Calculated properties

## SnTmRbBr6 in P312
r2SCAN+rVV10 results
nearest neighbours (Tm–Br): 2.76 Å
nearest neighbours (Sn–Br): 2.96 Å
nearest neighbours (Rb–Br): 3.37 Å

## LaIr2GaSn in P4/nmm
r²SCAN results
nearest neighbours (Ir–Ga): 2.53 Å
nearest neighbours (Ir–Sn): 2.62 Å
nearest neighbours (La–Ir): 3.36 Å

## Sc3MgN in P2/m
r²SCAN results
nearest neighbours (Sc–N): 2.19 Å
nearest neighbours (Sc–Mg): 3.19 Å

## PdCu2Se4 in Imma
r²SCAN results
nearest neighbours (Cu–Se): 2.37 Å
nearest neighbours (Pd–Se): 2.52 Å

## CuNi12Ge3 in P4/mmm
r²SCAN results
nearest neighbours (Ni–Ge): 2.47 Å
nearest neighbours (Ni–Cu): 2.48 Å
nearest neighbours (Ni–Ni): 2.48 Å

## ScCdKCl6 in P-31c
r2SCAN+rVV10 results
nearest neighbours (Sc–Cl): 2.50 Å
nearest neighbours (Cd–Cl): 2.63 Å
nearest neighbours (K–Cl): 3.08 Å

## Pb2ZrTiO6 in Cm
r²SCAN results
nearest neighbours (Ti–O): 1.83 Å
nearest neighbours (Zr–O): 2.01 Å
nearest neighbours (Pb–O): 2.38 Å

## Cu4Mo in I4/mmm
r²SCAN results
nearest neighbours (Cu–Cu): 2.52 Å
nearest neighbours (Mo–Mo): 2.56 Å

## AlMg3 in Imm2
r²SCAN results
nearest neighbours (Mg–Al): 3.03 Å

## Fe2DyBaO5 in Pmma
r2SCAN+U results
nearest neighbours (Fe–O): 1.89 Å
nearest neighbours (Dy–O): 2.39 Å
nearest neighbours (Ba–O): 2.78 Å

## Sr2NiPt2 in Immm
r²SCAN results
nearest neighbours (Ni–Pt): 2.56 Å
nearest neighbours (Sr–Pt): 3.14 Å

## CsP2IO8 in C2/m
r²SCAN results
nearest neighbours (P–O): 1.48 Å
nearest neighbours (I–O): 2.06 Å
nearest neighbours (Cs–O): 3.15 Å

## C12H11Br2HgN3O2 in P-1
r2SCAN+rVV10 results
nearest neighbours (N–H): 1.01 Å
nearest neighbours (C–H): 1.08 Å
nearest neighbours (C–O): 1.22 Å
nearest neighbours (C–N): 1.33 Å
nearest neighbours (Hg–N): 2.45 Å
nearest neighbours (Hg–Br): 2.49 Å

## La4CSe3 in P2/c
r2SCAN+rVV10 results
nearest neighbours (La–C): 2.65 Å
nearest neighbours (La–Se): 2.97 Å

## SrScPt2Zn2 in P-3m1
r²SCAN results
nearest neighbours (Pt–Zn): 2.53 Å
nearest neighbours (Sc–Pt): 2.88 Å
nearest neighbours (Sr–Zn): 3.40 Å

## TcRb2I4Br2 in I4/mmm
r2SCAN+rVV10 results
nearest neighbours (Tc–Br): 2.51 Å
nearest neighbours (Tc–I): 2.74 Å
nearest neighbours (Rb–I): 3.86 Å